Calculated properties

formula  case  method  result
the reaction CH3CHO* → CH3CO* + H* on Ru/Si-terminated CsCl-type RuSi(110)  -  rev-vdW-DF2  breaking C-H bond distance at the TS 1.49 Å; ν‡ (magnitude of the imaginary frequency, fixed slab) 480 1/cm; q_Bader(ads) at the TS -0.33 e; ΔE_ZPE‡ for the forward reaction -0.14 eV
gaseous CrO2(NH2)2⁻  doublet, anion of: diamidodioxochromium  ωB97X-D3(BJ)  net Hirshfeld charge on the Cr atom 0.57 e; Hirshfeld (stockholder) charge of each O atom -0.49 e; charge on each amido ligand (Hirshfeld) -0.30 e; Hirshfeld Nα − Nβ for the Cr atom 0.99; unpaired spin population on each oxygen from Hirshfeld analysis -0.03; Hirshfeld α − β electron population on each amido ligand 0.04